BLYP gives BaSrLuAsO6 (#216) (remark: doubtful: the cell and its end members may not have kept one structure) an energy of mixing from Ba2LuAsO6 and Sr2LuAsO6 in the Fm-3m structure of 5.478 meV/atom.